Mg in place of Ge or Si at the interface of Ge on Si(110), 0.8×10¹⁴ per cm² by r²SCAN → segregation energy (from the interior of Si) -1.01 eV, segregation energy (from the interior of Ge) 0.07 eV
Sb substituting for Si at the β-Si$_3$N$_4$/Si(111) interface, 1.95×10¹⁴ per cm² by r²SCAN (remark: a nearly equal site gives another shift; an idealized interface; this method failed its lab check) → segregation energy (from the interior of Si) -0.45 eV, segregation energy (from the interior of β-Si3N4) -6.02 eV, partition energy (inside β-Si3N4 less inside Si) 5.57 eV, potential step from the dopant (rise of Si3N4's bands against Si's) -0.02 eV
P_Si at the PtSi(001)/Si(001) interface, 0.84×10¹⁴ per cm² by r²SCAN (remark: the reference site may not be converged; an idealized interface; this method failed its lab check) → segregation energy (from the interior of Si) -0.91 eV, segregation energy (from the interior of PtSi) -1.82 eV, partition energy (inside PtSi less inside Si) 0.92 eV
P_Si at the graded SiO$_2$/Si(001) interface, 0.84×10¹⁴ per cm² by r²SCAN (remark: an idealized interface; this method failed its lab check) → segregation energy (from the interior of Si) -0.22 eV
aluminum replacing silicon at the interface between Y$_3$Si$_5$(0001) and Si(111), 0.65×10¹⁴ per cm² by r²SCAN (remark: the reference site may not be converged; an idealized interface; this method failed its lab check) → segregation energy (from the interior of Si) -0.82 eV, segregation energy (from the interior of Y3Si5) 0.01 eV
indium replacing silicon at the interface between PtSi(110) and Si(111), 1.3×10¹⁴ per cm² by HSE (remark: an idealized interface; the same calculation in r2SCAN failed its lab check) → segregation energy (from the interior of Si) -2.20 eV, segregation energy (from the interior of PtSi) -0.92 eV, partition energy (inside PtSi less inside Si) -1.28 eV, shift of the electron barrier (doped less clean) 0.09 eV
sulfur replacing silicon at the interface between NiSi(010) and Si(001), 1.69×10¹⁴ per cm² by HSE (remark: a nearly equal site gives another shift; this method puts another site lower; an idealized interface; the same calculation in r2SCAN failed its lab check) → segregation energy (from the interior of Si) -1.54 eV, segregation energy (from the interior of NiSi) -1.15 eV, partition energy (inside NiSi less inside Si) -0.38 eV, shift of the electron barrier (doped less clean) -0.27 eV
C substituting for Si at the interface between CaF$_2$ and the Si(111) substrate, 1.95×10¹⁴ per cm² by r²SCAN (remark: an idealized interface; this method failed its lab check) → segregation energy (from the interior of Si) -0.02 eV, potential step from the dopant (rise of CaF2's bands against Si's) 0.02 eV
magnesium occupying Ge or Si lattice sites at the interface of Si$_{0.75}$Ge$_{0.25}$ on (110)-oriented silicon, 1.19×10¹⁴ per cm² by HSE (remark: another sort of site lies lower; the alloy is an ordered stand-in) → segregation energy (from the interior of Si) -0.26 eV, segregation energy (from the interior of Si0.75Ge0.25) 0.04 eV, partition energy (inside Si0.75Ge0.25 less inside Si) -0.30 eV
In replacing Si at the interface between C49-TiSi$_2$(010) and Si(001), 1.69×10¹⁴ per cm² by r²SCAN (remark: a nearly equal site gives another shift; the contact is strongly strained; an idealized interface; this method failed its lab check) → segregation energy (from the interior of Si) -1.11 eV, segregation energy (from the interior of C49-TiSi2) -1.49 eV, partition energy (inside C49-TiSi2 less inside Si) 0.37 eV
interfacial F interstitial in the C49-TiSi$_2$(021)/Si(110) contact, 1.19×10¹⁴ per cm² by r²SCAN (remark: another sort of site lies lower; the contact is strongly strained; an idealized interface; this method failed its lab check) → segregation energy (from the interior of Si) -2.42 eV, segregation energy (from the interior of C49-TiSi2) -3.69 eV, partition energy (inside C49-TiSi2 less inside Si) 1.27 eV
tin replacing germanium at the interface between NiGe(010) and Ge(001), 1.55×10¹⁴ per cm² by HSE (remark: an idealized interface; the same calculation in r2SCAN failed its lab check) → segregation energy (from the interior of Ge) -0.36 eV, segregation energy (from the interior of NiGe) -0.36 eV, partition energy (inside NiGe less inside Ge) 0.01 eV
S_Si at the A-type NiSi$_2$/Si(111) interface, 0.49×10¹⁴ per cm² by r²SCAN (remark: an idealized interface; this method failed its lab check) → segregation energy (from the interior of Si) -1.29 eV, segregation energy (from the interior of NiSi2) -1.15 eV, shift of the electron barrier (doped less clean) -0.06 eV
aluminum occupying Ge or Si lattice sites at the interface of Si$_{0.5}$Ge$_{0.5}$ on (001)-oriented silicon, 1.69×10¹⁴ per cm² by HSE (remark: the alloy is an ordered stand-in) → segregation energy (from the interior of Si) -0.35 eV, segregation energy (from the interior of Si0.5Ge0.5) 0.07 eV, partition energy (inside Si0.5Ge0.5 less inside Si) -0.42 eV
titanium substitution for nickel at the NiGe(010)/Ge(001) interface, 1.55×10¹⁴ per cm² by r²SCAN (remark: an idealized interface; this method failed its lab check) → segregation energy (from the interior of NiGe) -0.85 eV
Sn in place of Ge or Si at the interface of SiO2 on Si0.75Ge0.25(001), 1.66×10¹⁴ per cm² by HSE (remark: an idealized interface; this method failed its lab check) → segregation energy (from the interior of Si0.75Ge0.25) -0.11 eV, potential step from the dopant (rise of SiO2's bands against Si0.75Ge0.25's) -0.01 eV